Computed values

compound; case; method; remark; quadrupole coupling C_Q of ¹⁷O [MHz]; field-gradient asymmetry η
amorphous InGaZnO4 with a low mass density of 4.75 g cm⁻³; "O atom (bonded to 1 In, 1 Ga and 2 Zn; 3.20 Å from the defect) at an O vacancy (charge +2; the missing O was bonded to 3 In and 1 Ga; nearest metals In at 2.4 Å, In at 2.6 Å, Ga at 2.7 Å, In at 3.0 Å and Zn at 3.6 Å)"; r2SCAN; "such values missed their lab check; a learned potential made the glass; the structure isn't a minimum in HSE06; includes a lasting rearrangement of the glass"; 2.46; 0.65